| Compound | Symmetry | System | Functional | Remark | Average volume per atom [Å³ per atom] |
|---|---|---|---|---|---|
| ordered MoS₀.₅Se₁.₅ | P3m1, no. 156 | biaxially strained by -1.5% in the (0001) plane | GFN1-xTB (tight binding) | doubtful: it relaxed to a cell whose proportions differ from the given one's by over 8% | 19.1 |